Computed values

1. clean Ru(0001), C atom (in CH3; bonded to 3 H, and to 3 Ru of the surface) of reacted AlMe2(OiPr) (split into C4H10AlO (on Ru) and CH3 (on Ru)), coverage 0.99 per nm²: RPBE ΔSCF on r2SCAN+rVV10 geometries (remark: its lab check passed, but had no case like this; other products may be lower) Fermi-referenced C 1s XPS binding energy calibrated to a single measured peak 284.22 eV